We ran r²SCAN-D4//ωB97X-D3(BJ) on the formation of CuH(acac) and AlH2(acac) from Cu(acac)2 and AlH3 by gas-phase ligand exchange (acac: acetylacetonate) (remark: not checked against measurements; a far lower saddle may exist) and found that its transition-state enthalpy at 298 K (relative to the separated reactants, doublet path, step 2 of 2) is -123.0 kJ/mol.